DFT results

YAgPb in P-62m, r2SCAN structure; GGA-PBEsol; specific Sharvin conductance, (0001) plane 0.115 ×10¹⁵ S/m²; specific Sharvin conductance, (10-10) plane 0.0648 ×10¹⁵ S/m²; specific Sharvin conductance, (11-20) plane 0.0644 ×10¹⁵ S/m²; specific Sharvin conductance, (10-11) plane 0.106 ×10¹⁵ S/m²